Simulation summary

r2SCAN+rVV10 with HSE06 band edges gives a trigonal CaMg2As2(0001)/rhombohedral Bi2Se3(0001) heterostructure a valence-band edge of CaMg2As2 above that of Bi2Se3 of 1.43 eV and a conduction-band edge of CaMg2As2 above that of Bi2Se3 of 3.05 eV. r2SCAN+rVV10 predicts that orthorhombic GeAsSe(001) on a HfO2(010) (Pbca) substrate, coincidence cell 2 has a work of interfacial separation of 0.567 J/m2, a shortest nearest-neighbour distance across the interface of 2.63 Å and an interface dipole of -1.03 eV. r²SCAN predicts that the interface between Ir3Co and a-HfSiO4 (remark: a learned potential made the glass) has a vacuum WF of the gate electrode with the dielectric removed of 4.98 eV and a W_sep (unrelaxed) of 1.02 J/m2. r2SCAN+rVV10 predicts that tetragonal Mn3Ga(100) on a fcc Ni(100) substrate, coincidence cell 2 has a work of interfacial separation of 4.08 J/m2, a shortest nearest-neighbour distance across the interface of 2.28 Å and a contact potential difference of -0.441 eV.